Calculated properties

Calculations on the reaction SiH2F* → SiH2* + F* on Si-terminated tetragonal MoSi2(112) with optB88-vdW//rev-vdW-DF2 (remark: not checked against measurements) yield a reaction energy (each species adsorbed separately) of -0.38 eV.
Calculations on a Sn substitutional on Al in zinc-blende AlAs (F-43m, no. 216) (q = +1) with HSE06 (partly with r²SCAN force constants) + T-matrix (remark: not checked against measurements; the defect's scattering is probably a little low; a weak resonance can come from the cell's size) yield a resonant phonon-scattering frequency of 2.1 THz.